First-principles data

Crystal; Space group; Theory; Remark; Result
SnGe4; R3m; HSE06; -; electronic density of states near the Fermi level (within about 0.2 eV) 0.020 states/eV per atom
ordered KCuSe0.25S0.75; Imm2; HSE06; without LO-TO splitting; maximum zone-center phonon frequency (no LO-TO splitting) 301 1/cm